Calculated properties

r²SCAN gives the Sr–Y exchange defect in CaFe2O4-type strontium yttrium oxide (charge: 0) a site-exchange energy for two neighboring atoms of 1.43 eV.

r²SCAN predicts that F on O's site next to Y on Hf's site in HfO2 (Pca21) has a metastable acceptor ionization energy (0/-1) of 4.91 eV.

r²SCAN+rVV10 gives LiAuI4 (P21/c) a single-layer electron affinity of 5.33 eV, a layer height h from lowest to highest nucleus of 3.58 angstrom, a bulk layer spacing d of 6.49 angstrom and a min. interlayer contact length of 3.81 angstrom.

r²SCAN predicts that a neutral missing vanadium atom (Va_V) in TiVN2 (P4/mmm) (vanadium chemical potential at its upper limit) has an energy of formation with atoms fixed at their unrelaxed positions of 2.77 eV and a net magnetic moment change Δμ of 1.5 μ_B.

HSE06 gives a (001)-oriented ordered CuGa0.75Al0.25Se2 surface (P1) (Se termination above Ga, Se, Ga, Se, Cu, Se, Cu, Se and Ga, from the bulk band edges) an ionization potential (IP) of 5.69 eV.

r²SCAN predicts that a neutral missing Sc atom (v_Sc) in calcium scandium germanate garnet (scandium chemical potential at its upper limit) has an E_f of 15.44 eV.

r²SCAN with HSE06 band edges predicts that an In self-interstitial (In_i) in ScInS2 (R-3m) (Δμ at the growth limit of lowest defect ΔH_f) has a formation energy at the VBM for charge state +1 of 0.35 eV, a formation energy at the VBM for charge state 0 of 1.10 eV and a formation energy at the VBM for charge state -1 of 1.56 eV.

r²SCAN predicts that a (001)-oriented BaMg2(BO3)2 surface (P-1) (half a layer of Ba termination above O, from the bulk band edges) has an ionization potential (IP) of 4.27 eV.

r²SCAN predicts that a (101)-oriented ScTaRu2 surface (P4/mmm) (half a layer of Sc termination above Ru) has a work function φ of 3.69 eV.

HSE06 predicts that a defect pair of a La-on-Ca substitution and a La-on-Ca substitution (La_Ca–La_Ca) in fluorite calcium fluoride has a total magnetic moment in charge state +2 of 0 μ_B and a total magnetic moment in charge state +1 of 1 μ_B.

r²SCAN predicts that a (100)-oriented Zr3Cu surface (P4/mmm) (half a layer of Zr termination above ZrCu) has a directionally averaged tensile surface stress of 1.3 N/m.

r²SCAN+rVV10 predicts that the (101) surface of ThBi2 (P4/nmm) (ending in Bi over Bi and Th) has a vertical relaxation of surface bismuth (negative towards the centre of the slab) of -0.11 angstrom.

HSE06 predicts that interstitial Sr in Sr2O(CN2) (R-3m) (remark: further charges may be stable) has a charge-state transition level (+2/+1) referenced to the VBM of 2.94 eV, a charge-state transition level (+2/+1) under the CBM of 1.98 eV, a charge-state transition level (+1/0) referenced to the VBM of 3.54 eV and a donor ionization energy (+1/0) of 1.38 eV.

HSE06 gives a (110)-oriented C14H16N2O8Zn surface (P-1) (H termination above 2 H, H (out of 3 H) and C, from the bulk band edges) an ionization potential (IP) of 5.78 eV.

HSE06 predicts that a configurationally random alloy of Y0.25Al1.75O3 (R-3c) has a computed band gap including spin-orbit coupling of 6.84 eV.

r²SCAN predicts that a configurationally random alloy of ZnGeP0.214As1.786 (I-42d) has a mixing enthalpy ΔH_mix of 2.1 meV per atom, a mixing enthalpy interaction parameter of 0.044 eV per shared site, a D_calc of 5.20 g/cc and a unit-cell volume increase over the Vegard value of 0.0 %.

r²SCAN gives the (101) surface of tetragonal SrZrO3 (I4/mcm) (ending in half a plane of SrO over O, from the bulk band edges) an E_vac − E_CBM of 2.33 eV.

r²SCAN predicts that the (001) surface of Nb4CuSi (P4/mcc) (ending in half a plane of CuSi over 4 Nb) has a surface energy γ of 2.54 J m⁻².

r²SCAN with HSE06 band edges gives a missing O atom (v_O) in clinopyroxene CaMgGe2O6 (Wyckoff position 8f (0.14, 0.26, 0.66)) (remark: further charges may be stable) a charge-state transition level (+2/0) referenced to the VBM of 2.53 eV and a charge-state transition level (+2/0) under the CBM of 2.64 eV.

DD-RSH-CAM gives a Fe-on-Li substitution (Fe_Li) in Li4GeO4 (lithium orthogermanate) (Cmcm) (Wyckoff position 8g (0.15, 0.27, 0.25)) a charge-state transition level (+2/+1) referenced to the VBM of 3.33 eV, a charge-state transition level (+2/+1) under the CBM of 5.33 eV, a charge-state transition level (+1/0) referenced to the VBM of 7.35 eV, a donor ionization energy (+1/0) of 1.31 eV, a charge-state transition level (0/-2) referenced to the VBM of 7.97 eV and a charge-state transition level (0/-2) under the CBM of 0.68 eV.

r²SCAN with HSE06 band edges gives a Ti-on-Si substitution (Ti_Si) in α-silicon nitride (6c position, (x, y, z) = (0.08, 0.51, 0)) an E_ZPL (hole capture, initial charge -1) of 4.17 eV, a relaxation energy E_rel (hole capture, initial charge -1) of 0.73 eV, an average phonon energy ⟨ħω⟩ for hole trapping at a defect of charge -1 of 106 meV, a lower bound on the HR factor for hole capture at charge -1 of 6.9, a classical hole capture barrier (q = -1) of 4.05 eV and a vertical emission energy for radiative hole capture by the -1 state of 3.44 eV.

r²SCAN+rVV10 gives Ba7LaRh3 (R3m) a lattice strain on going from bulk to free-standing monolayer of 0.0 %, a bulk layer spacing d of 7.18 angstrom and a min. interlayer contact length of 4.48 angstrom.

r²SCAN gives a (111)-oriented La3Os2O10 surface (C2/m) (half a layer of O termination above O, La, OsO, O and O, from the bulk band edges) an ionization potential (IP) of 5.00 eV.

r²SCAN gives a (112)-oriented MgBeSn2P4 surface (I-4) (2 P (out of 3 P) termination above MgBeSn2 and, on the other side, P (out of 3 P) termination above P) an averaged surface energy E_surf of 1.11 J m⁻² and a directionally averaged mean tensile surface stress f of 0.6 N/m.